Simulation summary

Q: What does PBE0-D3(BJ) on r2SCAN+rVV10 geometries give for the reaction W-O + HF → W-F + H-O of one molecule with one W-O bond in glassy WO3 (a single 1.76 Å bond, picked for its low product energy, between the attacked W (bound to 5 O) and the leaving O (bound to 2 W, bond angle 126°)) (remark: a learned potential made the glass; its cells are open ones, with large voids; the molecule falls apart with no barrier)?
A: The calculated supercell band gap at Γ in the product state is 4.30 eV.

Q: What does HSE give for substitutional F on the O site in alpha-aluminium oxide (space group R-3c) (net magnetization 1 μB (q = 0), 0 μB (q = -1)) (remark: one charge is never the lowest (negative U); it has rearranged away from the named sites)?
A: The generalized coordinate change ΔQ, charge states 0/-1 is 5.65 amu^½ Å and the peak atomic displacement for the 0/-1 charge-state pair is 0.93 Å.